hybrid DFT (HSE06) run on monoclinic MoCa2O5 (C2, no. 5) finished: lowest optical-branch frequency at the BZ center (negative for an imaginary mode) = 167.6 cm⁻¹
DFT (PBEsol) run on triclinic ordered In0.5Ga0.25Al0.25Sb0.75As0.25 (P1, no. 1) finished: K0 = 50 GPa
hybrid DFT (HSE06) run on hexagonal Nb3Ta4 (P6/mmm, no. 191), biaxially strained by -3.6% in the (0001) plane finished: average volume per atom = 18 Å³/atom
DFT (r2SCAN) run on rhombohedral Rh3Ca2Sb (R-3m, no. 166) finished: average volume per atom = 19 Å³/atom
MACE-MPA-0+D3(BJ) (machine-learned potential) run on trigonal La2SSeH2 (P-3m1, no. 164) finished: G_Hill = 51.98 GPa, isotropic Young's modulus in the Voigt–Reuss–Hill (VRH) scheme = 128.3 GPa, second-order elastic constant C11 = 158.0 GPa, second-order elastic constant C12 = 48.82 GPa, second-order elastic constant C13 = 47.79 GPa, second-order elastic constant C33 = 122.7 GPa
DFT (PBEsol) run on A15 iron (Pm-3n, no. 223), biaxially strained by +1.2% in the (001) plane (remark: without LO-TO splitting) finished: highest-frequency Γ mode without LO–TO splitting = 369 cm⁻¹
DFT (PBEsol) run on W8NbMo (P-1), -4.5% biaxial strain in the (001) plane, other dimensions held (remark: without LO-TO splitting) finished: highest-frequency Γ mode without LO–TO splitting = 311 cm⁻¹
DFT (PBEsol) run on trigonal SnScIO6 (P312, no. 149) (remark: without LO-TO splitting) finished: highest-frequency Γ mode without LO–TO splitting = 611 cm⁻¹
DFT (r2SCAN) run on monoclinic ordered Sc0.25In0.25Al0.5N (P2/m, no. 10), biaxially strained by -1% in the (001) plane finished: average volume per atom = 10 Å³/atom
SCAN+rVV10 run on orthorhombic VClBr3 (Pmn2_1, no. 31) finished: maximum spin magnetic moment on a single atom = 1.056 Bohr magnetons
DFT (PBEsol) run on tetragonal AlAg2BS4 (I-4, no. 82) finished: static relative permittivity = 9
DFT (LDA) run on AlB2-type ScB2 (P6/mmm) finished: density of states N(E) averaged over approximately EF ± 0.2 eV = 0.306 states/eV per atom, Fermi velocity averaged over the Fermi surface = 6.058 10⁵ m/s
PET-OMAD-S (machine-learned potential) run on triclinic ordered KI1.5Cl0.5 (P-1, no. 2) finished: average volume per atom = 43 Å³/atom
hybrid DFT (HSE06) run on orthorhombic PdSrSiGe2 (Fmm2, no. 42) finished: density of states N(E) averaged over approximately EF ± 0.4 eV = 0.300 states/eV per atom
DFT (PBEsol) run on trigonal Cs3Cl2I (P-3m1, no. 164) (remark: without LO-TO splitting) finished: highest-frequency Γ mode without LO–TO splitting = 129 cm⁻¹
DFT (LDA) run on rhombohedral Al3GaBSb5 (R3m, no. 160) finished: calculated VBM–CBM gap = 0.0 eV